RPBE predicts that interstitial Ru in ruthenium monosilicide (space group #221) (remark: not checked against measurements) has an effective E_f of the defect in stoichiometric material at 300 °C of 7.44 eV.

r2SCAN predicts that the Zr vacancy on Al-terminated D023 Al3Zr(110) (most stable termination, unreconstructed) (remark: not checked against measurements; its lowest form is Al vacancy plus Al on Zr's site) has an effective energy of formation at 300 °C with respect to the bulk stoichiometric crystal of 1.90 eV.

PBEsol predicts that a Hf vacancy in HfAl (space group #63) (remark: the same calculation in r2SCAN missed its lab check on diffusion in compounds) has an effective E_f of the defect in stoichiometric material at 300 °C of 2.87 eV.

r2SCAN gives an Al vacancy in Al2Ca (space group #227) (remark: this method missed its lab check on diffusion in compounds) an effective E_f of the defect in stoichiometric material at 300 °C of 1.34 eV.

RPBE gives a surface Si vacancy on Pd/Si-terminated Pd2Si(0001) (Fe2P structure) (most stable termination, unreconstructed) (remark: not checked against measurements; the crystal distorts easily, so it may depend on the cell) an effective energy of formation at 300 °C with respect to the bulk stoichiometric crystal of 0.66 eV.

PBEsol predicts that the Ni vacancy on Si-terminated fluorite NiSi2(311) (most stable termination, unreconstructed) (remark: not checked against measurements; its lowest form is Si vacancy plus Si on Ni's site; which defect holds an off-stoichiometry is unsure; a lower form of the defect may exist; may depend on the cell's size; this ideal face wouldn't be stable in equilibrium) has an effective energy of formation at 300 °C with respect to the bulk stoichiometric crystal of -0.08 eV.

PBEsol predicts that the Al adatom on the CsCl-type RhAl(111) surface with Al termination (most stable termination, unreconstructed) (remark: not checked against measurements; this ideal face wouldn't be stable in equilibrium) has an effective energy of formation at 300 °C with respect to the bulk stoichiometric crystal of 0.15 eV.

RPBE gives the Al adatom on the CsCl-type NiAl(210) surface with Al termination (most stable termination, unreconstructed) (remark: not checked against measurements) an effective energy of formation at 300 °C with respect to the bulk stoichiometric crystal of 0.77 eV.

RPBE gives the Al adatom on Al-terminated D022 Al3Hf(101) (ideal cut, lowest-energy termination) (remark: not checked against measurements) an effective energy of formation at 300 °C with respect to the bulk stoichiometric crystal of 0.82 eV.

PBEsol predicts that the Sc adatom on Al-terminated L12 Al3Sc(110) (ideal cut, lowest-energy termination) (remark: not checked against measurements; its lowest form is Sc on Al's site plus Al adatom) has an effective energy of formation at 300 °C with respect to the bulk stoichiometric crystal of 0.82 eV.

PBEsol predicts that Mo vacancy in Mo3Si (space group Pm-3n) (remark: the same calculation in r2SCAN missed its lab check on diffusion in compounds) has an effective E_f of the defect in stoichiometric material at 300 °C of 2.13 eV.

PBEsol gives the Al adatom on Al-terminated D513 Cu2Al3(0001) (without surface reconstruction) (remark: not checked against measurements; another, rearranged cut of this plane is lower; this ideal face wouldn't be stable in equilibrium) an effective energy of formation at 300 °C with respect to the bulk stoichiometric crystal of 0.00 eV.

PBEsol predicts that the Si vacancy on Si/W-terminated W5Si3-type W5Si3(101) (without surface reconstruction) (remark: not checked against measurements; its lowest form is W vacancy plus W on Si's site; another, rearranged cut of this plane is lower; this ideal face wouldn't be stable in equilibrium) has an effective energy of formation at 300 °C with respect to the bulk stoichiometric crystal of 1.91 eV.

RPBE predicts that the silicon adatom on the mixed hafnium–silicon termination of FeB-type HfSi(001) (most stable termination, unreconstructed) (remark: not checked against measurements; this ideal face wouldn't be stable in equilibrium) has an effective energy of formation at 300 °C with respect to the bulk stoichiometric crystal of -0.38 eV.